With LAK, we obtain for Ni3Al (space group Fm-3m, #225) a density of states within about 0.2 eV of the Fermi energy of 0.728 states/eV per atom and a mean Fermi speed of 2.997 10⁵ m/s. Calculations on NbRuCoAl (space group P4mm, #99) with DFT (PBE) yield a volume per atom of 14.0 Å3/atom. Calculations on CoNi2Al2 (space group I4/mmm, #139) with MACE-MPA-0 (machine-learned potential) yield a single-crystal elastic constant C44 of 117.5 GPa, an isotropic Poisson ratio (VRH) of 0.301, an aggregate compressional wave velocity V_P of 6.350 km s⁻¹, an aggregate shear-wave velocity V_S of 3.390 km s⁻¹ and an elastic-constant Debye temperature T_D of 498.2 K. With DFT (LDA), we obtain for Zr5SiN8 (space group R-3m, #166) (under 10 GPa pressure) an electron effective mass of 0.30 m_e. Calculations on HfSnO4 (space group Cmmm, #65) (+3% biaxial strain in (001), no Poisson relaxation) with PET-OMat-S (machine-learned potential) yield an E(ε) − E(0) of 25.26 meV per atom and a mean biaxial stress (tension positive) of 9.847 GPa. With RPBE, we obtain for HfTiMoN3 (space group P3m1, #156) a density of states within about 0.2 eV of the Fermi energy of 0.534 states/eV per atom. Calculations on Sr2YTaF12 (space group C222, #21) with SCAN (remark: doubtful: it includes the strain energy of another functional's geometry) yield a formation enthalpy of -4.02 eV atom⁻¹. With DFT (LDA), we obtain for PbGe (space group F-43m, #216) (-1.6% uniaxial deformation along [111]) a computed band-gap energy of 0.00 eV. With rev-vdW-DF2, we obtain for NbMoSe2Te2 (space group P-6m2) (+2% biaxial strain in the (0001) plane) (remark: doubtful) an E(ε) − E(0) of 8.844 meV per atom. With DFT (PBEsol), we obtain for TiGeSi (space group C2/c, #15) ((001)-plane biaxial strain: +0.8%) a density of states within about 0.2 eV of the Fermi energy of 0.358 states/eV per atom, an E(ε) − E(0) of 1.348 meV per atom and a mean biaxial stress (tension positive) of 2.383 GPa. With DFT (PBEsol), we obtain for La3TiAl2O9 (space group Cmmm, #65) (+1.6% biaxial strain in (001), no Poisson relaxation) a magnetization M of 0.06 μB/atom. With HSE06@PBE, we obtain for KLiTa2O6 (space group R3, #146) a computed band-gap energy of 4.67 eV.